{"formula": "face-centered cubic Co", "case": "+1.5% uniaxial strain along [111]", "xc": "LDA", "calculated band gap [eV]": 0.00, "measured": "unstrained Co (A1, Fm-3m): band gap 0 eV (metallic, no gap)"}
{"formula": "tetragonal SnPbSi₆", "sg": "No. 111", "xc": "MACE-MPA-0 (machine-learned potential)", "formation energy [eV per atom]": 0.21}
{"formula": "Ag2Te", "sg": "F-43m", "xc": "PBE", "remark": "doubtful: the average over energy may be far from the value at the Fermi level itself, and can even change the other way", "density of states within about 0.2 eV of the Fermi level [states/eV per atom]": 0.112}
{"formula": "HgAl3", "sg": "P-6m2", "xc": "PET-MAD-S 1.6 (machine-learned potential)", "remark": "without LO-TO splitting", "highest zone-center phonon [cm⁻¹]": 312}
{"formula": "tetragonal GaZn", "sg": "No. 123", "xc": "PBE", "remark": "without LO-TO splitting", "highest zone-center phonon [cm⁻¹]": 117}
{"formula": "monoclinic WVO₄", "sg": "No. 14", "case": "spins alternating (001) planes", "xc": "PBE", "volume [Å³ per atom]": 10.9}
{"formula": "orthorhombic Ni₄GeSi₃", "sg": "No. 38", "case": "-0.75% biaxial strain in the (001) plane", "xc": "PBEsol", "density of states within about 0.2 eV of the Fermi level [states/eV per atom]": 0.292, "energy relative to the unstrained cell [meV/atom]": 1.303, "mean in-plane stress, positive in tension [GPa]": -2.395}
{"formula": "hexagonal RbMgBO₃", "sg": "No. 194", "xc": "PBEsol", "bulk modulus [GPa]": 103}